{"compound": "baddeleyite-type hafnium oxide", "system": "W_Hf–H_i, energetically preferred configuration in each charge state", "method": "HSE06", "remark": "the supercell may bias an open shell's anisotropy; not checked against measurements", "hydrostatic strain-induced shift in formation energy for charge state q = 0 at ΔV/V = -1.5% [meV]": -55, "hydrostatic strain-induced shift in formation energy for charge state q = 0 at ΔV/V = +1.5% [meV]": 63, "change in defect formation energy at -2% biaxial strain in the (001) plane for charge state 0 [meV]": 57, "change in defect formation energy at +2% biaxial strain in the (001) plane for charge state 0 [meV]": -40, "formation energy change ΔE_form of the defect in charge state 0 (uniaxial stress ∥ [100], -1% strain) [meV]": -17, "formation energy change ΔE_form of the defect in charge state 0 (uniaxial stress ∥ [100], +1% strain) [meV]": 15}
{"compound": "4H-silicon carbide", "space_group": "P63mc", "system": "B_Si center, energetically preferred configuration in each charge state", "method": "HSE06", "remark": "not checked against measurements", "hydrostatic strain-induced shift in formation energy for charge state q = 0 at ΔV/V = -1.5% [meV]": -98, "hydrostatic strain-induced shift in formation energy for charge state q = 0 at ΔV/V = +1.5% [meV]": 87, "change in defect formation energy at +2% biaxial strain in the (001) plane for charge state 0 [meV]": 138, "E_form(ε = -1%) − E_form(ε = 0), uniaxial σ ∥ [100], q = 0, lowest-energy orientation [meV]": -61, "E_form(ε = +1%) − E_form(ε = 0), uniaxial σ ∥ [100], q = 0, lowest-energy orientation [meV]": 20}
{"compound": "IGZO", "space_group": "P2/m", "system": "In_Ga center, ordered cation arrangement, most stable geometry at each charge q", "method": "HSE06", "remark": "not checked against measurements", "hydrostatic strain-induced shift in formation energy for charge state q = 0 at ΔV/V = -1.5% [meV]": 146, "hydrostatic strain-induced shift in formation energy for charge state q = 0 at ΔV/V = +1.5% [meV]": -141, "change in defect formation energy at -2% biaxial strain in the (001) plane for charge state 0 [meV]": 146, "change in defect formation energy at +2% biaxial strain in the (001) plane for charge state 0 [meV]": -94, "formation energy change ΔE_form of the defect in charge state 0 (uniaxial stress ∥ [100], -1% strain) [meV]": 11, "formation energy change ΔE_form of the defect in charge state 0 (uniaxial stress ∥ [100], +1% strain) [meV]": -10}
{"compound": "diamond cubic silicon", "system": "In_Si–N_Si, energetically preferred configuration in each charge state", "method": "HSE06", "hydrostatic strain-induced shift in formation energy for charge state q = 0 at ΔV/V = -1.5% [meV]": -133, "hydrostatic strain-induced shift in formation energy for charge state q = 0 at ΔV/V = +1.5% [meV]": 124, "ΔE_f at -2% biaxial strain in the (001) plane, lowest-energy defect orientation, q = 0 [meV]": -243, "ΔE_f at +2% biaxial strain in the (001) plane, lowest-energy defect orientation, q = 0 [meV]": 189, "E_form(ε = -1%) − E_form(ε = 0), uniaxial σ ∥ [110], q = 0, lowest-energy orientation [meV]": -64, "E_form(ε = +1%) − E_form(ε = 0), uniaxial σ ∥ [110], q = 0, lowest-energy orientation [meV]": 36}
{"compound": "β-gallium oxide", "space_group": "C2/m", "system": "Mo_Ga center, energetically preferred configuration in each charge state", "method": "HSE06", "remark": "the supercell may bias an open shell's anisotropy; not checked against measurements", "formation energy relative to the unstrained crystal at -1.5% hydrostatic volume strain, charge +2, Fermi energy at the valence band edge [meV]": 74, "formation energy relative to the unstrained crystal at +1.5% hydrostatic volume strain, charge +2, Fermi energy at the valence band edge [meV]": -74, "strain-induced shift in formation energy under -2% in-plane biaxial strain on (001), q = +2, E_F = E_VBM [meV]": 106, "strain-induced shift in formation energy under +2% in-plane biaxial strain on (001), q = +2, E_F = E_VBM [meV]": 65, "strain-induced shift in formation energy for charge state q = +2 with E_F at the valence band maximum, uniaxial stress along [100], ε = -1% [meV]": -22, "strain-induced shift in formation energy for charge state q = +2 with E_F at the valence band maximum, uniaxial stress along [100], ε = +1% [meV]": 25}